(221) Cu3Au-type PdCu3 surface by DFT (PBEsol) => surface energy per unit area 1.84 J/m^2
beta-FeB [Pnma] by DFT (r2SCAN) => E_form -0.25 eV per atom [observed: formation enthalpy = -71.1 kJ/mol (orthorhombic, 298.15 K)]
tetragonal LaMg2NbN4 [No. 121] by DFT (r2SCAN) => computed Kane energy parameter of the lowest vertical band-to-band transition 0.29 eV
hexagonal NaPd3Hg4Tl [No. 191] by DFT (r2SCAN) => ρ 11.08 g/cm³, energy above the convex hull of competing phases 5 meV/atom, energy of cohesion 2.16 eV per atom, DOS at EF 0.28 per eV per atom
hexagonal Cs2Pt (cesium platinide) [No. 194] by r2SCAN+rVV10 => E_form -0.09 eV per atom
zinc-blende aluminum phosphide by DFT (r2SCAN) => ρ 2.35 g/cm³, energy above the convex hull of competing phases -598 meV/atom [observed: density = 2.4 g/cm³ (cubic, 300 K)]
orthorhombic NaYSnTe3 [No. 44] by r2SCAN+rVV10 => modulus of rigidity (G) 22.1 GPa, elastic modulus 55.5 GPa
rhombohedral Bi2TeS2 [No. 160], temperature: 300 by Boltzmann equation in r2SCAN+rVV10 => direction-averaged lattice contribution to the thermal conductivity at 300 K from Boltzmann transport theory at the r2SCAN level 1.74 W m⁻¹ K⁻¹, smallest principal value of the lattice thermal conductivity tensor at 300 K from the Boltzmann transport equation with r²SCAN 0.88 W m⁻¹ K⁻¹, r2SCAN Boltzmann-transport lattice thermal conductivity anisotropy (highest/lowest direction) at 300 K 2.48, mean relative spectral width of the phonon modes at 300 K from Boltzmann transport theory at the r²SCAN level 4.60 %, off-diagonal share of the lattice thermal conductivity at 300 K from r2SCAN Boltzmann transport 9.98 %
monoclinic MnCu7 [No. 12] by DFT (r2SCAN) => magnetic moment per atom 0.00 μ_B/atom
monoclinic CuAlF5 [No. 15] by r2SCAN+U => ρ 3.91 g/cm³, energy above the convex hull of competing phases 25 meV/atom
rhombohedral Zr3B3N [No. 166] by DFT (r2SCAN) => energy above the convex hull of competing phases 34 meV/atom, DOS at EF 0.28 per eV per atom
monoclinic Hf4Zr6Ir9AuGe2Sb8 [No. 8] by HSE06, on the structure from r2SCAN+rVV10, of the electrons alone, at long wavelengths => HSE06 birefringence 0.007, index of refraction calculated with HSE06 3.740